Simulation summary

rutile TiO2 with 1 Hf for Ti in 8 formula units, (110) film at +2% biaxial strain, space group C2/m, the ideal rutile cell's axes a ≤ b by r2SCAN+rVV10 (remark: not checked against measurements; functionals disagree on whether it's polar; for one orientation of the dopants; its symmetry isn't settled; undoped rutile TiO2 comes out much too soft; includes local shifts around the defects) → polarization estimated from nominal ionic charges 0.0 μC cm⁻²
cubic BAs in F-43m, La(B) defect by HSE06 (remark: not converged with the cell's size) → PL FWHM (300 K, electron capture, initial charge +1) 0.22 eV
O solute at the Σ9(221)[1-10] STGB in fcc Cu, area per solute atom of 0.77 nm² by r2SCAN (remark: only its sign was checked against measurements) → ΔW_sep per solute atom (Rice-Wang), solute at the most stable site of either fracture surface, negative for embrittlement -1.23 eV, change in the Griffith work of interfacial separation due to the solute (most stable site on either fracture surface) -0.26 J/m²
conversion of surface-bound cyclo[C(CH₂CH₃)CCHCHCH] to cyclo[C(CHCH₃)CCHCHCH] by O adatoms, with OH* as co-product, on Ru(10-15) by optB88-vdW//rev-vdW-DF2 (remark: the same calculation in rev-vdW-DF2 missed its lab check) → activation energy Ea (reference: reactants adsorbed separately) 1.31 eV
dissociation of adsorbed SiClI₂ into SiClI* and I* on Si-terminated C54 TiSi₂(111) by rev-vdW-DF2 (remark: not checked against measurements) → ΔE of reaction with adsorbates at infinite separation -0.17 eV
fluorinated bixbyite In2O3(111), with 3.4 F per nm², reaction InBr* + 2 F* → In vacancy + InF2Br(g) at a top In atom (originally bonded to 3 O and 3 F), 1.78 nm² cell by ωB97M-V//r2SCAN+rVV10 (remark: not checked against measurements) → E_des of the etch product 6.38 eV
gas-phase dissociation Se(iPr)2⁻ (in loosely held pieces) → Se(iPr) + iPr⁻ by ωB97M-V//ωB97X-D3(BJ) (remark: not checked against measurements; the ion is at best metastable) → fragmentation energy at 0 K 2.34 eV
amorphous In-Ga-Zn-O (In:Ga:Zn = 1:2:1), O atom (bonded to 1 In and 2 Ga; 3.63 Å from the defect) at an O vacancy (charge +2; the missing O was bonded to 1 In, 1 Ga and 1 Zn; nearest metals Zn at 2.1 Å, Ga at 2.7 Å, In at 2.9 Å, Zn at 3.4 Å and Ga at 3.5 Å) by r2SCAN (remark: not checked against measurements; a learned potential made the glass; includes a lasting rearrangement of the glass; without the cell's charged background, about 0.2 eV higher per unit of positive charge; with the core hole its sign may differ) → ΔEB(O 1s, initial state) with respect to the pristine-film O average -0.16 eV, initial-state O 1s core-level binding energy shift relative to the same atom in the defect-free structure -0.23 eV
fluorinated monoclinic HfO2(-111), with 18.3 F per nm², reaction Hf* + 4 F* + CO(g) → Hf vacancy + HfF4(CO)(g) at a top Hf atom (originally bonded to already come out onto the surface, 6.3 Å from its site, and has 6 F), in a rebuilt form of the surface, 1.31 nm² cell by HSE06-D3(BJ)//r2SCAN+rVV10 (remark: not checked against measurements; the surface has many rebuilt forms, and lower ones may exist; the surface is metastable, as it has a lower form) → overall reaction energy per removed atom 2.33 eV
the gas-phase reaction VOF3 → VOF2 + F by a collision-limit estimate on PBE0-D3(BJ) (remark: not checked against measurements) → common logarithm of an upper bound on the high-pressure-limit rate constant in s⁻¹ at 200 °C -33.6, common logarithm of an upper bound on the high-pressure-limit rate constant in s⁻¹ at 300 °C -24.7, common logarithm of an upper bound on the high-pressure-limit rate constant in s⁻¹ at 400 °C -18.4
NiSi in Pnma, Cu on Si's site by r2SCAN (remark: not checked against measurements) → dissolution energy of Cu with elemental bulk Cu and Si as reference states 1.01 eV
a-InGaZnO₄ (cooling rate 3 K/ps), O atom (bonded to 2 In and 2 Zn; 3.65 Å from the defect) at interstitial H (charge +1; as a hydroxyl; nearest metals Zn at 2.5 Å, In at 2.6 Å, Ga at 2.9 Å, Zn at 2.9 Å and Zn at 3.1 Å) by r2SCAN (remark: such values missed their lab check; a learned potential made the glass; includes a lasting rearrangement of the glass; the sign means little, as η is near 1) → ¹⁷O quadrupolar coupling constant C_Q -2.48 MHz, EFG tensor asymmetry 0.99
Ge in Fd-3m, Ge-site Ni impurity at the 30-degree Shockley partial dislocation, Burgers vector 1/6⟨112⟩, line along ⟨110⟩, glide plane (111), core structure: glide set, with its core atoms paired along the line, one defect per 16.1 Å of line by r2SCAN (remark: this method missed its lab check in Si) → segregation energy from the bulk (charge state -1) to the dislocation core (charge state -2), Fermi level at mid-gap, sign chosen so that positive means attraction 0.72 eV, Eb to the dislocation (q = 0, Eb > 0 attractive) 0.78 eV, Eb to the dislocation (q = -1, Eb > 0 attractive) 0.79 eV, Eb to the dislocation (q = -2, Eb > 0 attractive) 0.93 eV
clean Si₀.₅Ge₀.₅(001)-(2×1), reaction GeH4(g) → GeH3* + H* (dissociative adsorption) at the two atoms of one dimer (bare Si and bare Si), surface supercell of 2.46 nm² by transition-state theory on r2SCAN+rVV10 (remark: this method missed its lab check on barriers; one random arrangement of the alloy) → log10 of the gas-surface reaction rate in s⁻¹ per free site at a reactant gas pressure of 1 Torr and 400 °C 2.9, log10 of the gas-surface reaction rate in s⁻¹ per free site at a reactant gas pressure of 1 Torr and 600 °C 2.9, log10 of the gas-surface reaction rate in s⁻¹ per free site at a reactant gas pressure of 1 Torr and 800 °C 3.0, log10 of the gas-surface reaction rate in s⁻¹ per free site at a reactant gas pressure of 1 Torr and 1000 °C 3.1, log k (base 10, s⁻¹) referenced to the adsorbed state, T = 400 °C 9.8, log k (base 10, s⁻¹) referenced to the adsorbed state, T = 600 °C 10.3
sinoite (Si₂N₂O), F(O)–Hᵢ complex, charge -1, spin 1/2, about Cs symmetry, nucleus: N with 3 Si at 1.71 to 1.81 Å, 1.81 Å from the atom with the most spin, mean of 2 alike by r2SCAN on HSE06 geometries (remark: this charge is never the stable one) → ¹⁴N NQCC -2.25 MHz, Voronoi spin population of the atom 0.027 electrons
MoO₂Br₂* → MoO₂Br* + Br* on Mo(110) already carrying 5.3 × 10¹⁴ H adatoms/cm², A = 1.12 nm² by rev-vdW-DF2 → Mo–Br distance in the transition state, breaking bond 3.17 angstrom, ν_imag of the transition state (magnitude, slab frozen) 71 cm-1, q_ads(TS), net Bader charge -2.21 e, ZPE difference between transition state and initial state -0.01 eV
reaction Mo((CH3)3CNH)((CH3)3CN)(NH2)* → Mo((CH3)3CNH2)((CH3)3CN)(NH)* on Mo/N-terminated β-Mo2N(001) by harmonic transition-state theory on RPBE//rev-vdW-DF2 → log10 kb(300 °C) in s⁻¹, backward reaction 6.6
α-cristobalite SiO₂(101) at a hydroxyl coverage of 4.9 nm⁻² (one OH per silanol Si), reaction O-SiH2I* + NH2 → O-SiHI* + NH3 (hydrogen abstraction by a radical; following O-H* + SiH2I2 → O-SiH2I* + HI; the grafted Si is bonded to one O of the surface), simulation cell of area 1.63 nm² by RPBE//r2SCAN+rVV10 (remark: not checked against measurements; depends by tenths of an eV on whether the radical is hydrogen-bonded; depends on whether the radical takes a hydrogen bond) → intrinsic activation energy (adsorbed state to transition state) 0.02 eV, energy of the transition state with respect to the infinitely separated reactants -0.29 eV, reverse activation energy relative to the adsorbed products 1.07 eV, overall ΔE‡ including the desorption step (greatest rise from any state to any that follows it) 0.32 eV
restructured pre-fluorinated wurtzite ZnO(10-10) carrying F, following adsorption of 0.7 HF nm⁻², removal of one surface atom as ZnF2(g), cell area 1.34 nm² by r2SCAN+rVV10 (remark: not checked against measurements; a rebuilt layer, which a real surface needn't reach; an upper bound) → ΔE_removal at the most favorable site found, with any ligands drawn from the surface 3.48 eV
the gas-phase dissociation MeOH⁺ → CH3⁺ + OH, parent molecule: methanol by ωB97M-V//ωB97X-D3(BJ) (remark: not checked against measurements) → fragmentation energy at 0 K 3.04 eV
wurtzite GaN with Sc on 41.7% of the cation sites, with the dopants filling adjacent basal planes in turn, stress-free, Ga28Sc20N48 cell, uniform polarization reversal through the layered hexagonal structure by HSE06 on r2SCAN+rVV10 geometries → computed band-gap energy (at the transition state) 2.95 eV
gas-phase dissociative ionization e⁻ + OsMe2 → OsMe + CH3⁺ + 2 e⁻ by ωB97M-V//ωB97X-D3(BJ) (remark: not checked against measurements) → reaction threshold energy from thermochemistry at 0 K 12.42 eV
gas-phase reaction GeF4(AsH3) → GeF4 + AsH3 by PBE0-D3(BJ) (remark: not checked against measurements; a ligand is only loosely held) → reaction enthalpy for bond cleavage at 298 K 7.0 kJ/mol, entropy of reaction, ΔS_rxn (T = 298 K, P = 1 bar) 103 J/(mol K)
the gas-phase dissociative ionization e⁻ + AlMe2Cl → AlMe2 + Cl⁺ + 2 e⁻ by ωB97M-V//ωB97X-D3(BJ) (remark: not checked against measurements) → reaction threshold energy from thermochemistry at 0 K 18.36 eV